Task: estimate the hybrid DFT (HSE06) result for Pb_Al in Al2CuRh in Fm-3m, cubic (1-in-16 replacement).
Answer: substitution energy 2.70 eV

Q: What does r2SCAN+SOC give for Ga substituting for Mo in A15 Mo3Sn in Pm-3n (1 in 24)?
A: The substitution energy is 1.13 eV.